Calculated properties

When Na2Pt3In in #166 is calculated with r2SCAN meta-GGA, the E_f is -0.5 eV per atom.
When ZrNiBC in P4/nmm is calculated with r2SCAN meta-GGA, the mean atomic volume is 11 Å^3/atom.
When TiNbSbO6 in P-1 is calculated with r2SCAN+U, the net spin moment is 0.0 μB per atom.
When Sc2TeS2 in Immm is calculated with r2SCAN meta-GGA, the E_f is -1.9 eV per atom.
We ran r2SCAN+rVV10 on Ba2Ga7Sn in P4mm and found that its crystallographic density Dx is 6.29 g/cm3, its decomposition energy ΔEd (compound minus competing phases) is 11 meV per atom, its cohesive energy Ec is 3.42 eV per atom and its electronic density of states at the Fermi level N(EF) is 0.26 per eV per atom.
When Mn at the Si position (Mn_Si) in Cu2ZnSiTe3S in #8 is calculated with r2SCAN, against HSE06's band edges, the acceptor level position above Ev is 0.03 eV, the deepest defect level measured from the nearest band edge is 0.31 eV, the photon energy ħω_max at the maximum of the defect emission band is 0.74 eV and the defect capture barrier Eb (classical) is 2.33 eV.
When Cu at the Sn position (Cu_Sn) in BeSnP2 in #122 is calculated with the study of a defect (r2SCAN, against HSE06's band edges, with one trapped carrier's self-interaction removed), the mid-gap defect formation energy in the most favourable chemical-potential limit is 2.04 eV.
We ran r2SCAN+rVV10 on HgSn(BO3)2 in #148 and found that its bulk elastic modulus is 150 GPa.
We ran r2SCAN meta-GGA on AuPN2 in #122 and found that its crystallographic density Dx is 9.49 g/cm3, its decomposition energy ΔEd (compound minus competing phases) is 436 meV per atom and its cohesive energy Ec is 3.94 eV per atom.
We ran HSE06 hybrid DFT on chalcopyrite CdSiAs2 and found that its E_f is -0.2 eV per atom. Experiment gives it a formation enthalpy of -74.5 kJ/mol.
When the (11-20) surface of Mg17CdZn18Se18S18 in #156 is calculated with r2SCAN meta-GGA, the surface energy σ is 0.5 J/m².
When a neutral vacancy on the N sublattice (V_N) in InGa12Al3N16 in #217 is calculated with r2SCAN meta-GGA, the change in total cell magnetization due to one vacancy is 0.87 Bohr magnetons.